First-principles data

tetragonal BaTiO$_3$ (space group P4mm) ([100], [001] shear strain component = +3.6%) was studied in DFT-PBEsol, where its median energy of the optical transitions equals 6.371 eV, its energy relative to the unstrained cell equals 4.835 meV/atom and its shear stress equals 3.798 GPa.

Within DFT-PBEsol, YSc3Ru6Ni2 (space group R3m) is found to have an energy of formation of -0.37 eV per atom.

Within AM05, Na$_5$H$_4$F (space group R$\bar{3}$m) is found to have a hole mass (harmonic mean over directions) of 2.136 m_e.

In$_7$P$_2$As$_3$Sb$_2$ (space group R3m) (uniaxial strain ∥ [0001]: +1.5%, transverse dimensions constant) was studied in DFT-HSE06, where its calculated band gap equals 0.00 eV.

Within DFT-PBEsol, anti-Ruddlesden–Popper Ca$_4$As$_2$O (space group I4/mmm) (+1.5% equibiaxial strain in (100)) is found to have a hole mass (harmonic mean over directions) of 0.303 m_e, an energy relative to the unstrained cell of 4.155 meV/atom and a mean in-plane stress, positive in tension of 2.042 GPa.

Within MVS, Pb$_7$Bi$_2$ (space group P$\bar{3}$1m) (remark: doubtful: the k-mesh, or the interpolation on it, may be too coarse) is found to have a density of states within about 0.2 eV of the Fermi level of 0.593 states/eV per atom.

WTaMoNi$_5$ (space group Cm) was studied in TM (remark: doubtful: it includes the strain energy of another functional's geometry), where its energy of formation equals 0.00 eV per atom.

Within r2SCAN+rVV10, Ga$_3$Al$_2$N$_2$P$_3$ (space group Cm) is found to have a calculated band gap of 0.42 eV.

Within PET-OMat-S+D3(BJ) (machine-learned potential), AgNa$_2$VSe$_4$ (space group I$\bar{4}$2m) is found to have a volume of 23.6 Å³ per atom.

Co$_2$PtAl$_3$ (space group P3m1) was studied in EAM (force field) (remark: doubtful: it relaxed to a cell whose proportions differ from the given one's by over 8%), where its bulk modulus equals 103 GPa.

Within DFT-PBEsol, SnZrO$_3$ (space group P4mm) ([110] axis strained uniaxially by -0.5%) is found to have a volume of 14.1 Å³ per atom.

Within r2SCAN+SOC, CrMoB$_4$ (space group P6/mmm) is found to have a density of states within about 0.4 eV of the Fermi level of 0.372 states/eV per atom, a largest spin moment on one atom of 2.167 μB and a largest orbital moment on one atom, in size of 0.007 μB.